N12 run on Cu2SnSiO6 (Pmm2), +2.25% [100]/[010] shear strain (remark: not the ground state; doubtful: the gap is so narrow that the bands may be crossed or inverted) finished: calculated energy band gap = 0.03 eV